Calculated properties

Calculations on a (10-10)-oriented TaMoN2 surface (P-3m1) (5.0 Å thin film) with DFT-PBE (remark: doubtful: it includes the strain energy of another functional's geometry) yield a surface energy of 1.91 J/m².
With DFT-PBE, we obtain for the (100) surface of Pt2GeSi (Pmn21) (5.5 Å film) (remark: doubtful: it includes the strain energy of another functional's geometry) a surface energy of 1.35 J/m².
With DFT-PBEsol, we obtain for the (100) surface of FeCo2Ni (I-4m2) (5.2 Å film) a surface energy of 2.86 J/m².
Calculations on a (11-20)-oriented SnHfGe2 surface (R3m) (8.7 Å thin film) with PET-OMAD-S (machine-learned potential) (remark: doubtful: the cells may differ in a second way, such as a distortion that only some of them made, so their differences needn't come from the stated change) yield a surface energy of -0.31 J/m².
Calculations on a (100)-oriented Ti5NbN6 surface (C2/m) (4.5 Å thin film) with DFT-PBEsol yield a surface energy of 2.99 J/m².
Calculations on a (010)-oriented Si2GeN4 surface (P21/m) (6.0 Å thin film) with DFT-PBE yield a surface energy of 2.27 J/m².
Measurements on SiO2 (phase not stated) find a mean surface energy of 0.3 J/m². With rigid-ion Morse (force field), we obtain for the (110) face of orthorhombic tridymite (SiO2) (C2221) (4.4 Å thin film) a surface energy of 1.31 J/m².
Calculations on the (11-20) surface of HfTiSi2C4 (P3m1) (6.5 Å film) with MACE-MPA-0+D3(BJ) (machine-learned potential) yield a surface energy of 1.71 J/m².
Calculations on a (11-20)-oriented anti-CdCl2-type Cs2O surface (8.2 Å thin film) with DFT-PBEsol yield a surface energy of 0.18 J/m².
With PET-OMAD-S (machine-learned potential), we obtain for the (110) surface of zinc-blende AlAs (F-43m) (12.2 Å film) a surface energy of 0.78 J/m².
Calculations on the (0001) surface of alpha-quartz GeO2 (P3121) (11.5 Å film) with SevenNet-l3i5 (machine-learned potential) yield a surface energy of 0.41 J/m².
With PET-MAD-S 1.6 (machine-learned potential), we obtain for a (11-20)-oriented trigonal Ti2C surface (R-3m) (6.2 Å thin film) a surface energy of 3.18 J/m².
Calculations on a (11-20)-oriented MgHg2S3 surface (P3m1) (4.1 Å thin film) with LAK (remark: doubtful: it includes the strain energy of another functional's geometry) yield a surface energy of 0.33 J/m².
Calculations on a (110)-oriented VNbO4 surface (I41md) (4.7 Å thin film) with DFT-PBEsol yield a surface energy of 1.05 J/m².
With DFT-PBE, we obtain for the (100) surface of orthorhombic OsB2 (Pmmn) (7.2 Å film) (remark: doubtful: it includes the strain energy of another functional's geometry) a surface energy of 2.68 J/m².
Calculations on the (11-20) surface of Sb2InP3 (P-6m2) (4.6 Å film) with PET-MAD-S 1.6 (machine-learned potential) yield a surface energy of 0.27 J/m².